PBEsol run on VFePd4 in Cmmm, on the lattice of NbFePd4 (remark: doubtful) finished: D(E) averaged from about 0.4 eV below to about 0.4 eV above E_F = 0.819 states/eV per atom, maximum site-projected spin moment = 2.864 μB